{"formula": "Dy(HCO2)3", "sg": "R3m", "xc": "DFT (r2SCAN)", "K/G": 2.42, "speed of longitudinal sound waves [km/s]": 6.02, "transverse sound velocity [km/s]": 3.11, "average sound velocity [km/s]": 3.48, "θ_Debye [K]": 492, "minimal lattice thermal conductivity (k_min) [W/m·K]": 1.5}